Simulation summary

A surface O atom (bonded to H and Si, and to Fe of the adsorbate; donating an H bond to O; 0.3 Å below the adsorbate-free surface's top heavy atom) beside the adsorbed product of the step Fe(CO)5 → Fe(CO)4* + CO on α-cristobalite SiO2(101) with 4.9 single silanols per nm² (coverage 0.61 per nm²) was studied in HSE06 ΔSCF on r2SCAN+rVV10 geometries (remark: its lab check passed, but had no case like this; the product may have lower forms; less sure, as electrons probably drifted into a level that the hole pulls down), where its EB(O 1s) (adsorbate-free surface E_vac = 0, calibrated to one experimental line) equals 538.97 eV and its O 1s CLS relative to the substrate component equals 1.02 eV.

Within r2SCAN ΔSCF on r2SCAN+rVV10 geometries, a surface O atom (bonded to 3 Al, and to Ti of the adsorbate; level with the adsorbate-free surface's top heavy atom; O-Al 1.80 to 2.00 Å, O-adsorbate Ti 2.17 Å) beside intact adsorbed TiI4 on Al2O3(0001) (α phase, clean surface) (coverage 0.73 per nm²) (remark: its lab check passed, but had no case like this; partly dissociated, with a bond stretched by over 18%; at best metastable, as a reacted form is lower) is found to have an EB(O 1s) (adsorbate-free surface E_vac = 0, calibrated to one experimental line) of 535.98 eV, an O 1s CLS relative to the substrate component of 0.64 eV, an initial-state O 1s chemical shift referenced to the substrate signal of 1.06 eV and an O 1s final-state shift vs. the substrate line of -0.42 eV.

An O atom (bonded to H and C, and to Hf of the surface; donating an H bond to O) of intact adsorbed EtOH on hydroxylated monoclinic HfO2(001) surface (7.6 bridging OH/nm²) (coverage 0.95 per nm²) was studied in PBEsol ΔSCF on r2SCAN+rVV10 geometries (remark: its lab check passed, but had no case like this), where its EB(O 1s) (adsorbate-free surface E_vac = 0, calibrated to one experimental line) equals 538.51 eV and its O 1s CLS relative to the substrate component equals 3.11 eV.

A surface O atom (bonded to 3 Zr, and to Si of the adsorbate; 0.9 Å below the adsorbate-free surface's top heavy atom) beside the adsorbed product of the step O-H* + SiH2Cl2 → O-SiH2Cl* + HCl on hydroxylated monoclinic ZrO2(-111), with 4.5 bridging OH per nm² (coverage 0.75 per nm²) was studied in r2SCAN ΔSCF on r2SCAN+rVV10 geometries (remark: its lab check passed, but had no case like this; the product may have lower forms), where its EB(O 1s) (adsorbate-free surface E_vac = 0, calibrated to one experimental line) equals 535.29 eV, its O 1s CLS relative to the substrate component equals 0.63 eV, its initial-state O 1s chemical shift referenced to the substrate signal equals 0.23 eV and its O 1s final-state shift vs. the substrate line equals 0.40 eV.